Q: What does TM give for Ti5Se3S in Cm (remark: doubtful: it includes the strain energy of another functional's geometry)?
A: The alloy formation enthalpy from the I4/m parent compounds Ti5Se4 and Ti5S4 is 2.049 meV atom⁻¹.